Compound, Case, Theory, Highest occupied level of the slab relative to the vacuum level after the reaction and removal of any gaseous product [eV], "Slab ε_LUMO referenced to the vacuum level (after the step, any evolved gas removed) [eV]", "Outward dipole moment change Δμ per cell after the reaction step, relative to the surface before it, excluding any gas-phase product [e Å]"
OH-terminated α-cristobalite SiO₂(101) with 4.9 OH nm⁻² as single silanols, "reaction O-Si(SiCl3)Cl2* + OH → O-Si(SiCl3)Cl(OH)* + Cl (ligand's substitution by a radical; following O-H* + Si2Cl6 → O-Si(SiCl3)Cl2* + HCl; the grafted Si is bonded to one O of the surface; SiCl3 = trichlorosilyl), calculated in a cell of 1.63 square nanometers", r2SCAN+rVV10, -7.50, -1.44, 0.25